Na₃ScIn₂S₆ (C2/m, No. 12), (131) slab, against: water
functional: band alignment (HSE06, as a correction to r²SCAN)
HSE06 driving force for photocatalytic H₂ evolution at pH 7: 0.86 eV
depth of the valence band edge below the water oxidation level at pH 7 with the HSE06 hybrid functional: 0.78 eV
HSE06 minimum band-edge margin for overall water splitting at neutral pH: 0.78 eV

Li2ZnGeSe2S2 (Pc), (010) surface
functional: band alignment (HSE06, as a correction to r²SCAN+rVV10)
HSE06 driving force for photocatalytic H₂ evolution at pH 7: 0.62 eV
depth of the valence band edge below the water oxidation level at pH 7 with the HSE06 hybrid functional: 1.46 eV
HSE06 limiting driving force for water splitting at pH 7 on the most stable surface: 0.62 eV

Pb₄O₃Br₂ (Pbam, No. 55), (100) slab, against: water
functional: band alignment (HSE06, as a correction to r²SCAN+rVV10)
HSE06 driving force for photocatalytic H₂ evolution at pH 7: 0.46 eV
depth of the valence band edge below the water oxidation level at pH 7 with the HSE06 hybrid functional: 0.87 eV
HSE06 limiting driving force for water splitting at pH 7 on the most stable surface: 0.46 eV

K2WS4 (Pnma), (001) surface, against: water
functional: band alignment (HSE06, as a correction to r²SCAN+rVV10)
HSE06 driving force for photocatalytic H₂ evolution at pH 7: 1.08 eV
depth of the valence band edge below the water oxidation level at pH 7 with the HSE06 hybrid functional: 0.23 eV
HSE06 limiting driving force for water splitting at pH 7 on the most stable surface: 0.23 eV